Simulation summary

1. Ti2CN in P4/mmm, (110) surface, 10.6 Å film: PBE electronic DOS in a window of about ±0.2 eV centered on the Fermi energy 0.319 states/eV per atom
2. monoclinic SnTiS$_{2}$Se$_{2}$ in P2/m, #10, sheet, 1L: r2SCAN+rVV10 electronic DOS in a window of about ±0.2 eV centered on the Fermi energy 0.167 states/eV per atom
3. (100)-oriented monoclinic TiO surface, d$_{slab}$ = 16.7 Å: WC electronic DOS in a window of about ±0.2 eV centered on the Fermi energy 0.537 states/eV per atom
4. tetragonal niobium cobalt silicide (Nb$_{4}$CoSi) in P4/mcc, #124, (101)-oriented surface, d$_{slab}$ = 5.8 Å: PBEsol electronic DOS in a window of about ±0.2 eV centered on the Fermi energy 1.123 states/eV per atom
5. orthorhombic niobium tungsten silicide (NbWSi$_{4}$) in Cmmm, #65, (100)-oriented surface, d$_{slab}$ = 6.8 Å: PBEsol electronic DOS in a window of about ±0.2 eV centered on the Fermi energy 0.795 states/eV per atom
6. orthorhombic PtSi in Pnma: RPBE electronic DOS in a window of about ±0.2 eV centered on the Fermi energy 0.245 states/eV per atom
7. WGe2 in I4/mmm, (100) surface, 10.0 Å film: PBE electronic DOS in a window of about ±0.2 eV centered on the Fermi energy 0.595 states/eV per atom
8. rhombohedral CdGeSe$_{3}$ in R3m, #160, sheet, 3-layer-thick film: rVV10 electronic DOS in a window of about ±0.2 eV centered on the Fermi energy 0.626 states/eV per atom
9. (100)-oriented orthorhombic intermetallic AgCuAu$_{2}$Sn$_{2}$ surface in Immm, #71, d$_{slab}$ = 6.1 Å: PBE electronic DOS in a window of about ±0.2 eV centered on the Fermi energy 0.326 states/eV per atom
10. TiS2 in P-3m1: WC (remark: doubtful) electronic DOS in a window of about ±0.2 eV centered on the Fermi energy 0.193 states/eV per atom
11. 3R-NbS$_{2}$: LDA electronic DOS in a window of about ±0.2 eV centered on the Fermi energy 0.858 states/eV per atom, average band velocity magnitude at E$_{F}$ 2.550 10⁵ m/s
12. Cu2Sb in P4/nmm, (100) surface, 10.1 Å film: PBE electronic DOS in a window of about ±0.2 eV centered on the Fermi energy 0.304 states/eV per atom